[SevenNet-0 (machine-learned potential)] CoCuSbP [P3m1], +1% biaxial strain parallel to (11-20): elastic strain energy = 1.229 meV/atom, mean in-plane stress σ_∥ (positive = tensile) = 1.207 GPa
[MACE-MPA-0 (machine-learned potential)] Mn2PAs [Pmn2_1], +1.5% biaxial strain parallel to (001): elastic strain energy = 3.653 meV/atom, mean in-plane stress σ_∥ (positive = tensile) = 2.916 GPa
[Tersoff (force field)] zincite (zinc oxide), +1.5% biaxial strain parallel to (0001): elastic strain energy = 3.652 meV/atom, mean in-plane stress σ_∥ (positive = tensile) = 3.316 GPa
[PET-OMat-S+D3(BJ) (machine-learned potential)] GeSi3C4 [P3m1], +1.5% uniaxial strain along [0001]: elastic strain energy = 3.589 meV/atom, σ_uniaxial (tensile > 0) = 7.272 GPa
[GGA-PBE] rhombohedral double perovskite Ba2BiTaO6, +2% biaxial strain parallel to (0001): elastic strain energy = 8.306 meV/atom, mean in-plane stress σ_∥ (positive = tensile) = 4.228 GPa
[GGA-PBE] WMoO6, free-standing 2D crystal, biaxially strained in plane by -0.8%: elastic strain energy = 1.811 meV/atom, average in-plane stress (tensile positive) = -1.663 N/m
[GFN1-xTB (tight binding)] ScSn3Si4 [Pm-3m], +0.75% biaxial strain parallel to (001): elastic strain energy = 2.007 meV/atom, mean in-plane stress σ_∥ (positive = tensile) = 2.214 GPa
[MACE-MPA-0 (machine-learned potential)] SnSi7 [P3m1], +1.2% uniaxial strain along [0001]: elastic strain energy = 1.502 meV/atom, σ_uniaxial (tensile > 0) = 1.794 GPa
[DFT-LDA] Cd2ZnSeTe2 [Imm2], +3% biaxial strain in the (100) plane: elastic strain energy = 14.01 meV/atom, mean in-plane stress σ_∥ (positive = tensile) = 2.522 GPa
[PET-OMat-S (machine-learned potential)] ScGaAl6N8 [C2/m], -1.5% biaxial strain parallel to (100): elastic strain energy = 5.263 meV/atom, mean in-plane stress σ_∥ (positive = tensile) = -6.548 GPa
[GFN1-xTB (tight binding)] hexagonal indium nitride, biaxially strained by +3% in the (0001) plane, cell otherwise fixed: elastic strain energy = 15.93 meV/atom, mean in-plane stress σ_∥ (positive = tensile) = 4.566 GPa
[CHGNet 0.3.0 (machine-learned potential)] chalcopyrite copper indium sulfide, -0.75% uniaxial strain parallel to [110]: elastic strain energy = 0.085 meV/atom, σ_uniaxial (tensile > 0) = -0.145 GPa
[MACE-MPA-0 (machine-learned potential)] Zn3P2O8 [C2/c], +2.4% uniaxial strain along [001], other dimensions held: elastic strain energy = 1.378 meV/atom, σ_uniaxial (tensile > 0) = 1.375 GPa
[PET-OMat-S (machine-learned potential)] PtPdAuIn [Pmm2], -0.5% biaxial strain parallel to (001): elastic strain energy = 0.499 meV/atom, mean in-plane stress σ_∥ (positive = tensile) = -0.924 GPa
[SevenNet-0 (machine-learned potential)] Ba2LaRuO6 [P-1], +1% uniaxial strain parallel to [100] (remark: doubtful): elastic strain energy = 0.002 meV/atom, σ_uniaxial (tensile > 0) = 0.035 GPa
[PET-OMat-S (machine-learned potential)] HfWN2 [P-6m2], +3% uniaxial strain along [1-100], other dimensions held: elastic strain energy = 11.98 meV/atom, σ_uniaxial (tensile > 0) = 11.31 GPa
[MACE-MPA-0 (machine-learned potential)] MnHg2Ga2 [Fmmm], -3.6% biaxial strain parallel to (001) (remark: not the ground state): elastic strain energy = 22.74 meV/atom, mean in-plane stress σ_∥ (positive = tensile) = -5.107 GPa
[r²SCAN] Li4BaMgSi2 [Pmm2], -3.6% biaxial strain parallel to (100): elastic strain energy = 14.24 meV/atom, mean in-plane stress σ_∥ (positive = tensile) = -2.936 GPa
[PET-OMAD-S (machine-learned potential)] Mg14SiBi [Amm2], -1.5% biaxial strain parallel to (001): elastic strain energy = 2.188 meV/atom, mean in-plane stress σ_∥ (positive = tensile) = -1.035 GPa
[rigid-ion Morse (force field)] cuprite cuprous oxide, +6.75% shear, axes [001] and [110]: elastic strain energy = 3.769 meV/atom, shear stress component = 1.435 GPa
[GGA-PBEsol] Mo2GaC MAX phase [P63/mmc], +2.4% biaxial strain in the (0001) plane (remark: doubtful): elastic strain energy = 8.963 meV/atom
[rev-vdW-DF2] WMoTe4 [P-3m1], -1% uniaxial strain parallel to [0001]: elastic strain energy = 0.436 meV/atom, σ_uniaxial (tensile > 0) = -0.497 GPa
[GGA-PBE] Y2Sc3N5 [C2/m], biaxially strained by +1.5% in the (001) plane, cell otherwise fixed: elastic strain energy = 7.114 meV/atom, mean in-plane stress σ_∥ (positive = tensile) = 6.205 GPa
[MACE-MPA-0 (machine-learned potential)] CoNi2Cu4 [Imm2], +2.25% uniaxial strain parallel to [010]: elastic strain energy = 1.910 meV/atom, σ_uniaxial (tensile > 0) = 2.459 GPa